4H-carborundum, Sc(Si)–F(i) complex, 4H polytype, charge +1, spin 1/2, on the quasi-cubic site of Si, about Cs symmetry, nucleus: Si with 4 C at 1.87 to 1.89 Å, 1.87 Å from the atom with the most spin, mean of 2 alike by DD-PBE0 on HSE06 geometries → N↑ − N↓ in the atom's Voronoi cell 0.000 electrons